Simulation summary

- Cs2TiO3 in No. 63: r2SCANh computed band gap 4.90 eV
- TaBS in P63/mmc: r2SCAN+rVV10 formation energy -1.06 eV per atom
- LiSrAlF6 in No. 163: PBE density 3.28 g/cm³, energy above competing phases -20 meV/atom, cohesive energy 5.09 eV/atom; vs lab value: density = 3.45 g/cm³ (trigonal, 300 K)
- Sc2CS in No. 166: r2SCAN+rVV10 formation energy -1.58 eV per atom